Simulation summary

Task: estimate the PBEsol ΔSCF on r2SCAN+rVV10 geometries result for a Sb atom (in C4H10O2Sb; bonded to 2 O, and to O of the surface) of the adsorbed product of the step O-H* + Sb(OEt)3 → O-Sb(OEt)2* + EtOH on α-cristobalite SiO2(101) with 4.9 single silanols per nm² (coverage 0.61 per nm²) (remark: its lab check passed, but had no case like this; its calibration, in a metal, may not carry over; the product may have lower forms; less sure, as electrons probably drifted into a level that the hole pulls down).
Answer: Sb 3d5/2 binding energy (referenced to the vacuum level of the adsorbate-free surface, calibrated to one measured line) 536.04 eV